Simulation summary

r²SCAN gives Sc2Pd2Ag in P4/mbm a lattice parameter a of 7.412 Å, a cell length c of 3.350 Å, a ρ of 7.409 g cm⁻³, a mean nearest-neighbor separation of 2.725 Å and a shortest nearest-neighbor distance of 2.682 Å. EV93 gives a (110)-oriented intermetallic PtAgCu₂ surface in P4/mmm (film thickness 7.9 Å) (remark: doubtful) a N(E) within ~0.2 eV of E_F of 0.478 states/eV per atom. HSE06 predicts that a (100)-oriented ScSeS surface in P1̄ (film thickness 14.9 Å) has a mean nearest-neighbor separation of 2.448 Å, a vertical distance between the film's topmost and bottommost nuclei of 13.79 Å and a shortest nearest-neighbor distance of 2.378 Å. r²SCAN predicts that the (110) surface of ZrTi2Fe3 in P4/mmm (4.2 Å film) (remark: doubtful) has a surface energy per unit area of 1.90 J m⁻². r²SCAN gives Oᵢ⁰ in In₂Al₃P₂Sb₃ in Cm (30-atom simulation cell) a largest displacement of a host atom of 0.444 Å. r²SCAN gives S_O in scandium iridium oxide Sc₃IrO in Cmcm (on 1 of 6 sublattice sites) a lattice parameter a of 3.372 Å, a lattice parameter b of 11.45 Å, a cell length c of 8.690 Å, a mean dopant–neighbour distance over the 6 closest atoms of 2.479 Å and a per-atom volume change ΔV/V_0 of 4.070 %. LDA predicts that a 2D sheet of germanium diiodide in P3̄m1 (2-layer stack) has an electron affinity (EA) of 3.88 eV. HSE06 predicts that the lanthanum iridium gallium arsenide La₂Ir₄GaAs₃ in P4̄m2 has a N(E) within ~0.4 eV of E_F of 0.395 states/eV per atom.